Calculated properties

We ran DFT-r2SCAN on WMoCo₂ [Cmmm, No. 65] (remark: doubtful) and found that its mean Fermi speed is 5.147 10⁵ m/s.
When ZrNi₂Ge [P6₃/mmc, No. 194] is calculated with DFT-HSE06, the electronic DOS in a window of about ±0.2 eV centered on the Fermi energy is 0.546 states/eV per atom.